We ran r²SCAN on CuNb3O8 in P-1 and found that its Young's modulus E is 129 GPa.
When Ba1 In1 K1 Mo1 O6 in F-43m, no. 216 (wavelength: 248) is calculated with HSE06, the index of refraction at λ = 248 nm (HSE06) is 2.68 and the birefringence Δn (λ = 248 nm, HSE06 bands) is 0.000.
We ran r2SCAN, from the Fermi surface on Ca1 Sc1 Te2 in R-3m, no. 166 and found that its average unscreened plasma frequency is 3.48 eV.
When Al4 N10 Sc1 Ti5 (01-12) in P3m1, no. 156 is calculated with r²SCAN, the surface formation energy is 2.21 J/m2.
When Be1 C2 Hf2 in R3m, no. 160 is calculated with r²SCAN, the D$_{calc}$ is 11.72 g/cm^3, the ΔE vs. competing phases is 83 meV/atom, the atomisation energy per atom is 7.19 eV atom⁻¹ and the N(E$_F$) is 0.09 per eV per atom.
We ran r²SCAN on Hf3SnO8 in Immm and found that its E$_{form}$ is -3.27 eV atom⁻¹.
We ran r²SCAN on Ra2LaHg2Zn in P4/mmm and found that its net magnetization is 0.00 μB per atom.
We ran r²SCAN on Al1 Hf7 N8 in P3m1, no. 156 and found that its E$_{form}$ is -1.76 eV atom⁻¹.